Computed values

[DFT-PBEsol] Ti2N2S (I4/mmm) (remark: without LO-TO splitting): highest zone-center phonon frequency = 652 cm⁻¹
[DFT-PBEsol] CdZnS2 (R3m), +4.5% shear strain between [0001] and [11-20] (remark: without LO-TO splitting): highest zone-center phonon frequency = 334 cm⁻¹
[rVV10] InGa3Te2S2 (P3m1), +2.25% shear strain between [1-100] and [11-20] (remark: without LO-TO splitting): highest zone-center phonon frequency = 275 cm⁻¹
[SevenNet-0 (machine-learned potential)] Co2AlGe (P4/mmm), on the lattice of Co2AlSi (remark: without LO-TO splitting): highest zone-center phonon frequency = 335 cm⁻¹
[DFT-PBEsol] Pd5GeP (P4/mmm) (remark: without LO-TO splitting): highest zone-center phonon frequency = 347 cm⁻¹
[hybrid DFT (HSE06)] Si2CGe (Fmm2), -2.4% uniaxial strain along [001] (remark: without LO-TO splitting): highest zone-center phonon frequency = 720 cm⁻¹
[DFT (r2SCAN)] Ca3Al2As4 (C2/c), -2.4% biaxial strain in the (010) plane (remark: without LO-TO splitting): highest zone-center phonon frequency = 381 cm⁻¹
[PET-OMat-S (machine-learned potential)] chalcopyrite ZnSnN2 (remark: without LO-TO splitting): highest zone-center phonon frequency = 622 cm⁻¹
[DFT-PBEsol] Cs2HfCl4Br2 (I4/mmm) (remark: without LO-TO splitting): highest zone-center phonon frequency = 305 cm⁻¹
[rVV10] ZrTe (P4/nmm), -1.2% biaxial strain in the (001) plane (remark: without LO-TO splitting): highest zone-center phonon frequency = 194 cm⁻¹
[GFN1-xTB (tight binding)] hexagonal diamond Sn (P63/mmc) (remark: without LO-TO splitting): highest zone-center phonon frequency = 224 cm⁻¹ [experiment: Sn (β-Sn, I41/amd): highest zone-centre phonon = 126.6 cm⁻¹ (Γ5 mode, zero-pressure value of fit to pressure data, Raman spectroscopy)]
[DFT (r2SCAN)] Mn3Si (Fm-3m) (remark: doubtful; without LO-TO splitting): highest zone-center phonon frequency = 380 cm⁻¹
[DFT (r2SCAN)] Ba2WO5 (Pnma), +3% uniaxial strain along [001] (remark: without LO-TO splitting): highest zone-center phonon frequency = 841 cm⁻¹
[DFT (r2SCAN)] InCu2PSe4 (I-42m) (remark: without LO-TO splitting): highest zone-center phonon frequency = 228 cm⁻¹
[hybrid DFT (HSE06)] SrPdH6 (R-3m) (remark: without LO-TO splitting): highest zone-center phonon frequency = 2059 cm⁻¹
[DFT-PBEsol] Nb2BP (P63/mmc) (remark: without LO-TO splitting): highest zone-center phonon frequency = 626 cm⁻¹